First-principles data

LaCdAsO in P4/nmm by r²SCAN+rVV10 -> conduction-band effective mass 0.27 m0
triclinic ZnSbSe2S in P-1, No. 2 by r²SCAN+D4 -> conduction-band effective mass 0.14 m0
rhombohedral Rb2I2BrCl3 in R3m, No. 160 by SG4 -> conduction-band effective mass 0.97 m0
orthorhombic LuAlTa2O8 in Imm2, No. 44 by r²SCAN+D3(BJ) -> conduction-band effective mass 0.95 m0
rhombohedral Cd3Zn2S3Se2 in R3m, No. 160 by HLE17 -> conduction-band effective mass 0.19 m0
rhombohedral LiN3 in R-3m, No. 166 by r2SCAN meta-GGA -> conduction-band effective mass 1.56 m0
rhombohedral BiAsSeTe2 in R-3m, No. 166 by SCAN+rVV10 (remark: doubtful: the gap is so narrow that the bands may be inverted) -> conduction-band effective mass 0.08 m0
monoclinic MgZnSe2 in Cm, No. 8 by DFT (PBEsol) -> conduction-band effective mass 0.14 m0
Ca4Mg2Sb3As in Cm by mBEEF -> conduction-band effective mass 0.35 m0
tetragonal RbKMg2Sb2 in P4mm, No. 99 by PBEsol+D3(BJ) -> conduction-band effective mass 0.28 m0
K2LiP in R3m by HSEsol -> conduction-band effective mass 0.21 m0
triclinic Sb2SnSe5 in P1, No. 1 by DFT-LDA -> conduction-band effective mass 0.68 m0
trigonal ScAl5N6 in P3m1, No. 156 by DFT (PBEsol) -> conduction-band effective mass 0.96 m0
cubic LiScNiPb in F-43m, No. 216 by r2SCAN meta-GGA -> conduction-band effective mass 1.07 m0
GaAlB2N4 in R3m by DFT (PBEsol) -> conduction-band effective mass 0.41 m0
Cu2CaGeSe4 in I-42m by HSE06 hybrid DFT -> conduction-band effective mass 0.19 m0
tetragonal LiBaSb in P4/nmm, No. 129 by LMBJ (remark: doubtful) -> conduction-band effective mass 0.59 m0
CdSnO3 in R3c by TM -> conduction-band effective mass 0.15 m0
trigonal MgZn3Se3Te in P3m1, No. 156 by WC -> conduction-band effective mass 0.10 m0
tetragonal Al6P2As3Sb in P-4m2, No. 115 by r2SCAN meta-GGA (remark: doubtful) -> conduction-band effective mass 0.36 m0
triclinic Cd2Zn4SeS5 in P1, No. 1 by DFT (PBEsol) -> conduction-band effective mass 0.14 m0
Cd2MgS2Te in I-4m2 by DFT (PBEsol) -> conduction-band effective mass 0.13 m0
monoclinic HgTlGaSnBr4 in Cm, No. 8 by DFT (PBEsol) -> conduction-band effective mass 0.30 m0
tetragonal Cd4SbAsI2 in I-4, No. 82 by DFT-LDA -> conduction-band effective mass 0.06 m0